DFT results

VCu2AgSe4 (P-42m)
functional: DFT (r2SCAN)
powder SHG coefficient: 1.49 pm/V
largest nonlinear optical coefficient d with fundamental and second harmonic polarised in the same direction: 2.04 pm/V
Miller coefficient: 0.007 pm/V

RuHfTe (F-43m)
functional: DFT (r2SCAN)
mean Hf on-site force constant: 197 N/m
mean Ru on-site force constant: 210 N/m
mean Te on-site force constant: 188 N/m

PbB4O7 (Pmn21)
functional: DFT (r2SCAN)
mean energy of the longitudinal polar phonons: 59 meV

ZnFrI3 (Cmc21), T/K = 300
functional: r2SCAN+rVV10
lattice thermal conductivity κL: 0.24 W/(m K)
lattice thermal conductivity κl in the absence of isotopic disorder: 0.24 W/(m K)
lattice thermal conductivity at a grain size of 100 nm: 0.22 W/(m K)
phononic thermal diffusivity: 0.25 mm²/s
volumetric specific heat at constant volume: 0.96 MJ/(m³ K)
heat-capacity-weighted relative anharmonic linewidth (% of phonon frequency): 7.3

SrGeTeO6 (P312), n-type conduction
functional: r2SCAN with spin–orbit coupling
absolute Seebeck coefficient S(T = 600 K) at doping level N = 1e+18 cm⁻³: -492 μV/K
absolute Seebeck coefficient S(T = 600 K) at doping level N = 1e+19 cm⁻³: -296 μV/K
absolute Seebeck coefficient S(T = 600 K) at doping level N = 1e+20 cm⁻³: -124 μV/K

chalcopyrite MgSiP2 (I-42d), n-type conduction
functional: HSE06 with spin–orbit coupling
maximum power factor per unit relaxation time (PF/τ) for Seebeck magnitudes ≥ 100 μV/K at room temperature: 2.4 ×10¹⁰ W/(m K² s)
maximum power factor per unit relaxation time (PF/τ) for Seebeck magnitudes ≥ 100 μV/K at 600 K: 7.4 ×10¹⁰ W/(m K² s)
maximum power factor per unit relaxation time (PF/τ) for Seebeck magnitudes ≥ 100 μV/K at 900 K: 37 ×10¹⁰ W/(m K² s)

Ba2Ag(BO3)2 (C2/m)
functional: DFT (r2SCAN)
first moment of the normalized phonon density of states: 429 cm^-1
Debye temperature from the mean phonon frequency: 823 K
largest gap in the phonon spectrum: 210 cm^-1
ZPE: 79.8 meV per atom
specific heat cv at 298 K: 0.389 kJ/(kg K)

α-CaAlF5 (C2/c)
functional: DFT (r2SCAN)
maximum phonon wavenumber: 800 cm^-1
highest zone-center longitudinal optical phonon frequency: 800 cm^-1
first moment of the normalized phonon density of states: 324 cm^-1
Debye temperature from the mean phonon frequency: 622 K
largest gap in the phonon spectrum: 0 cm^-1
ZPE: 60.3 meV per atom

Sr2Ga2SiO7 (P21)
functional: DFT (r2SCAN)
static dielectric constant κ: 8.5

BiSiTe3 (P-31m)
functional: DFT (r2SCAN)
binding energy Eb of the Frohlich hole polaron: 16 meV
binding energy Eb of the Frohlich electron polaron: 8 meV

AgTbBaS3 (C2/m)
functional: r2SCAN+rVV10
average phonon frequency of the Ag atoms: 59 cm^-1
average phonon frequency of the Ba atoms: 96 cm^-1
average phonon frequency of the Tb atoms: 104 cm^-1
average phonon frequency of the S atoms: 218 cm^-1

TiScLa2O6 (P21/c)
functional: r2SCAN+U
remark: without LO-TO splitting
highest-frequency Γ mode without LO–TO splitting: 672 cm^-1